gas-phase dissociative electron attachment e⁻ + RhCp(NMe3) → RhCp⁻ + NMe3 | B2GP-PLYP-D3(BJ)//ωB97X-D3(BJ) (remark: not checked against measurements) | thermochemical threshold energy at 0 K: 0.64 eV
nitrogen substituting for oxygen in amorphous indium gallium zinc oxide (In:Ga:Zn = 2:1:3) | HSE06 (relaxed in HSE06) (remark: a learned potential made the glass; not checked against measurements, and a related check on crystals missed) | standard deviation over sites of the transition level (+1/-1): 0.33 eV | standard deviation over sites of the transition level (+1/0): 0.34 eV | standard deviation over sites of the transition level (0/-1): 0.42 eV | standard deviation over sites of the transition level above valence band (+1/-1): 0.30 eV | standard deviation over sites of the transition level above valence band (+1/0): 0.31 eV | standard deviation over sites of the transition level above valence band (0/-1): 0.40 eV
gas-phase reaction SnMe(NMe2)3 → SnHMe(NMe2)2 + MeN=CH2 | r2SCAN-D4//PBE0-D3(BJ) (remark: not checked against measurements) | activation enthalpy at 298 K (one step): 210.7 kJ/mol
dissociation of Mo(acac)2* into Mo(acac)* and acac* on the Mo(321) surface, acac: acetylacetonate | RPBE//rev-vdW-DF2 (remark: this method puts whole depositions too far uphill) | reaction energy (each species adsorbed separately): -1.13 eV
amorphous In-Ga-Zn oxide (In:Ga:Zn = 1:3:2), O atom (bonded to 1 In and 2 Zn; 3.81 Å from the defect) at an O vacancy holding one H (charge +1; as H on metal; the missing O was bonded to 2 Ga and 1 Zn; nearest metals Ga at 1.9 Å, Zn at 1.9 Å, Ga at 2.4 Å, Ga at 3.7 Å and Zn at 3.9 Å) | DFT (r2SCAN) (remark: not checked against measurements; a learned potential made the glass; without the cell's charged background, about 0.2 eV higher per unit of positive charge; with the core hole its sign may differ) | initial-state O 1s binding-energy shift (relative to its element's mean in the defect-free film): -0.90 eV | initial-state O 1s binding-energy shift (relative to the same atom without the defect): 0.06 eV
gas-phase dissociative electron attachment e⁻ + Mo(NtBu)Cl → MoCl⁻ + NtBu | B2GP-PLYP-D3(BJ)//ωB97X-D3(BJ) (remark: not checked against measurements; a ground state's spin is unsure) | thermochemical threshold energy at 0 K: 3.87 eV
reaction Ru(acac)2(CO)2(g) + 4 [AlH(CH3)2]2(g) → RuAl6(s) + 2 Al(acac)(CH3)2(g) + 2 CO(g) + 4 H2(g) + 12 CH3(g), acac: acetylacetonate | optB88-vdW//rev-vdW-DF2 (remark: this method missed its lab check, putting depositions too far uphill) | electronic reaction energy: 20.10 eV | reaction free energy with each gas at 1 bar (200 °C): 9.03 eV | reaction free energy with each gas at 1 bar (300 °C): 7.02 eV | reaction free energy with each gas at 1 bar (400 °C): 5.03 eV
gas-phase ion-pair formation e⁻ + TaCl3(OiPr) → TaCl2(OiPr)⁺ + Cl⁻ + e⁻ | B2GP-PLYP-D3(BJ)//ωB97X-D3(BJ) (remark: not checked against measurements) | thermochemical threshold energy at 0 K: 7.43 eV
antipolar Pbca phase of Hf0.5Zr0.5O2, film constrained in plane to the (111) net of the polar phase, biaxially strained by -1%, own lowest-energy orientation, alloy modeled by one Hf16Zr16O64 SQS | HSE06 on r2SCAN+rVV10 geometries (remark: not checked against measurements) | energy relative to the polar Pca21 film: -14.3 meV per formula unit
dissociative electron capture by gaseous MnOCl2 to give MnOCl + Cl⁻ | r2SCAN-D4//ωB97X-D3(BJ) (remark: not checked against measurements) | thermochemical threshold energy at 0 K: -0.02 eV
gas-phase dissociation TaCl2(OMe) → TaCl2 + OCH3 | r2SCAN-D4//ωB97X-D3(BJ) (remark: not checked against measurements; a ground state's spin is unsure) | bond dissociation energy at 0 K: 4.92 eV
zinc-blende GeSi in F-43m, K on Ge's site | DD-RSH-CAM (remark: a further charge may be stable) | highest stable charge: 0.00 e
gas-phase dissociation GeF4(NMe3) → GeF3(NMe3) + F | B2GP-PLYP-D3(BJ)//ωB97X-D3(BJ) (remark: not checked against measurements) | bond dissociation energy at 0 K: 5.30 eV
amorphous In-Ga-Zn oxide (In:Ga:Zn = 3:2:1), O atom (neighbours Ga at 1.99 Å (which has 5 O), In at 2.08 Å (5 O), In at 2.13 Å (5 O), In at 2.63 Å (6 O); 2.96 Å from the defect) at an O vacancy (charge +1; the missing O was bonded to 1 In, 1 Ga and 1 Zn; nearest metals In at 2.2 Å, Ga at 2.5 Å, Zn at 2.6 Å, Zn at 2.7 Å and In at 3.4 Å) | DFT (r2SCAN) (remark: not checked against measurements; a learned potential made the glass; it may ionize in a larger cell; this form is never the stable one in HSE06) | isotropic ¹⁷O hyperfine coupling: -58.0 MHz | principal ¹⁷O hyperfine value (smallest in size): -53.3 MHz | principal ¹⁷O hyperfine value (middle in size): -53.9 MHz | principal ¹⁷O hyperfine value (largest in size): -66.8 MHz
bare Ru(0001), dicarbonyl(cyclopentadienyl)cobalt adsorbed on a full inhibitor layer of aniline (bound by aniline → C6H6N* + ½ H2; 1.9 per nm²), 1.57 nm² cell, gas at 10 Pa | transition-state theory on rev-vdW-DF2//r2SCAN+rVV10 (remark: not checked against measurements; with estimated vibrations) | log10 of the equilibrium fractional coverage by the intact molecule, ignoring reactions (250 °C): 0.0
reaction ICN(g) → CI(g) + N(g), parent molecule: cyanogen iodide | PBE0-D3(BJ)//ωB97X-D3(BJ) (remark: not checked against measurements) | bond dissociation energy at 0 K: 8.22 eV